Simulation summary

According to r2SCAN with HSE06 band edges, the Zn interstitial in cubic ordered Ga0.25Al0.75P [P-43m] (an ordered alloy, in the growth that favours it most, with chemical potentials relative to the elements of 0 eV for Zn) (remark: a lower state may be missing; not checked against measurements) has a formation energy in the +2 charge state with the Fermi level at the valence band maximum of -0.25 eV, a formation energy in the +1 charge state with the Fermi level at the valence band maximum of 1.21 eV and a formation energy (E_F = E_g/2) of 2.05 eV. At the DFT (r2SCAN) level, O trapped at a vacancy of Si in tetragonal MoSi2 [I4/mmm] (O next to 2 Si and 1 Mo) shows a d_min(O-Si) of 1.84 Å, a d_min(O-Mo) of 2.10 Å and a distance from O to the nearest ideal Si lattice site (vacant) of 0.87 Å. At the HSE06 on r2SCAN geometries level, an O atom (bonded to 1 In and 2 Ga; 3.72 Å from the defect) at an O vacancy holding one H (charge +1; as H on metal; the missing O was bonded to 1 In and 3 Ga; nearest metals Ga at 1.9 Å, Ga at 2.1 Å, Ga at 2.5 Å, In at 2.5 Å and Ga at 3.2 Å) in In-Ga-Zn oxide (amorphous, 1:4:1 metal atomic ratio) (remark: such values missed their lab check; a learned potential made the glass; the sign means little, as η is near 1) shows a ¹⁷O quadrupole coupling C_Q (eQV_zz/h) of -6.19 MHz. At the G0W0@ωB97X-D3(BJ)//ωB97X-D3(BJ) level, gaseous Zr(NH2)2(NMe2)2 (name: diamidobis(dimethylamido)zirconium) (remark: not checked against measurements) shows a binding energy of occupied level 13, counted from the highest, with levels of like energy grouped of 19.6 eV, a binding energy of occupied level 14, counted from the highest, with levels of like energy grouped of 22.7 eV, a binding energy of occupied level 15, counted from the highest, with levels of like energy grouped of 25.0 eV, a binding energy of occupied level 16, counted from the highest, with levels of like energy grouped of 26.8 eV and a binding energy of occupied level 17, counted from the highest, with levels of like energy grouped of 35.8 eV. At the DFT (PBEsol) level, the band of the bend of OH bonded to Hf (one mode per cell) at the reacting site before the step OH* + MeSO3H → O3SMe* + H2O on HfO2(-111) (monoclinic, hydroxylated, terminal OH 2.3/nm², bridging OH 2.3/nm²) (1.3 nm² cell) (remark: such values missed their lab check in r2SCAN+rVV10) shows a wave number (harmonic) of 685 cm^-1. At the DFT (r2SCAN) level, an O atom (bonded to 4 Ga; to 3 Ga without the defect; 3.25 Å from the defect) at interstitial H (charge -1; as a hydroxyl; nearest metals Ga at 2.3 Å, Ga at 2.5 Å, Ga at 2.6 Å, Zn at 2.7 Å and Ga at 2.9 Å) in amorphous Ga-Zn-O with Ga:Zn = 5:1 (remark: such values missed their lab check; a learned potential made the glass; metals trap two of the electrons; the sign means little, as η is near 1) shows a ¹⁷O quadrupole coupling C_Q (eQV_zz/h) of -3.55 MHz and an electric field gradient asymmetry parameter of 0.99. At the harmonic transition-state theory on RPBE//rev-vdW-DF2 level, SiH2I2* → SiHI2* + H* on Si-terminated IrSi(011) (b < a < c) with 19.1 Ir nm⁻² preadsorbed (1.57 nm² cell) (remark: the surface itself rearranges; an adsorbed state may be short-lived; the saddle has no imaginary mode on a rigid slab) shows a log₁₀(k_−1/s⁻¹), reverse step, per site with θ = 1 for each reacting adsorbate, T = 300 °C of -5.1. According to r2SCAN on r2SCAN+rVV10 geometries, an O atom (in C6O5W; bonded to C; O-C 1.15 Å; one of 2 alike) of reacted W(CO)6 (split into C6O5W (on Si and Ti) and O (on Si and Ti)) on bare TiSi2 (001) substrate (C54 phase) (coverage 0.64 per nm²) (remark: the thin slab distorts; the surface is metastable, as it has a lower form; other products may be lower; a charge-transfer final state, so the main line may lie higher) has a Bader atomic charge q(O) in the core-hole final state, hole charge counted of -0.72 e and an adsorbate Bader electron gain in the core-hole state (overstates charge transfer) of 0.71.